First-principles data

Compound, Symmetry, Case, Theory, Remark, Calculated energy band gap [eV], experiment
ordered Hg0.6Zn0.4Se0.4Te0.6(010) surface, No. 8, film 6.5 angstroms in thickness, DFT (PBEsol), -, 1.0, -
Zr3NbCu2(110) surface, No. 123, film 9.3 angstroms in thickness, HSE12s, -, 0.0, -
AgCu3, No. 74, -, optPBE-vdW, -, 0.0, -
ZnBi2O6(11-20) surface, No. 162, film 8.2 angstroms in thickness, r2SCAN meta-GGA, -, 1.0, bulk ZnBi2O6 (P42/mnm): optical gap = 1.7 eV (diffuse reflectance)
BaSrZnBi2, No. 36, -, DFT (PBEsol), doubtful: the gap is so narrow that the bands may be crossed or inverted, 0.1, -
Li4ZnN2(11-20) surface, No. 166, film 3.6 angstroms in thickness, DFT (PBEsol), -, 0.8, -
Mo3Pd2N(001) surface, No. 213, film 8.5 angstroms in thickness, HSE06 hybrid DFT, -, 0.0, -
SrGaBi, Pnma, -, PBEsol+D3(BJ), -, 0.0, -
B8C4SeS3, C2, -, DD-r2SCANH, -, 2.2, -
Ni2AgIn2, -, "(0001) film, about 10 Å thick (on the ordered crystal's own axes), with Pd for the outermost In", HSEsol+SOC, -, 0.0, -
RbLi2F3, I4/mmm, "(100) surface, 3.9 Å film", HSE06 hybrid DFT, -, 7.5, -
rock salt KBr(001) surface, No. 225, film 16.4 angstroms in thickness, GW (G0W0 from r2SCAN), doubtful, 7.4, bulk KBr (Fm-3m): band gap = 7.5 eV
Mg4AgCu(100) surface, No. 97, film 9.7 angstroms in thickness, r2SCAN+rVV10, -, 0.0, -
Nb4CrSi3(101) surface, No. 140, film 10.9 angstroms in thickness, HSE06 hybrid DFT, -, 0.0, -
HfS2Br2, C2/m, "sheet, 1 layer", HSE12, -, 3.1, -
ZrTa4C5(001) surface, No. 139, film 11.2 angstroms in thickness, DFT (PBEsol), -, 0.0, -
Co2AuCuSn4(11-20) surface, No. 164, film 10.1 angstroms in thickness, HSE06 hybrid DFT, -, 0.0, -
RuCu2Al6(0001) surface, No. 164, film 10.2 angstroms in thickness, r2SCAN+SOC, -, 0.0, -
Cs2GeBr5I, No. 107, -, M05, -, 2.4, -
Zr2VN2(110) surface, No. 12, film 8.2 angstroms in thickness, HSE06 hybrid DFT, -, 0.0, -
CsHS2O7, No. 2, -, TASK, -, 8.1, -
LaPtPdIn(11-20) surface, No. 160, film 6.9 angstroms in thickness, HSE06 hybrid DFT, -, 0.0, -
LaAuAs(11-20) surface, No. 156, film 4.4 angstroms in thickness, HISS, -, 0.0, -
SrScAgSeTe2, Cmcm, "(110) surface, 8.1 Å film", HSE06 hybrid DFT, -, 2.1, -
ScCo, No. 221, -, HSE03, -, 0.0, "band gap = 0 eV (CsCl type, a metal, no gap)"
M'-DyTaO4, -, -, DFT (PBEsol), not the ground state, 0.0, -
MgHfBi, P4/nmm, "(100) surface, 6.5 Å film", HISS+SOC, -, 0.0, -
Hf2In5, P4/mbm, "(100) surface, 5.1 Å film", HSE06 hybrid DFT, -, 0.0, -
4Hb-TaS2, No. 194, "freestanding sheet, layer count 1", rVV10, -, 0.0, -
CsPbAs(010) surface, No. 160, film 19.6 angstroms in thickness, HISS, -, 0.7, -
Pt8In(001) surface, No. 139, film 7.9 angstroms in thickness, HSE06 hybrid DFT, -, 0.0, -
Ti3MoCo2Si3(010) surface, No. 38, film 21.5 angstroms in thickness, HSE06 hybrid DFT, -, 0.0, -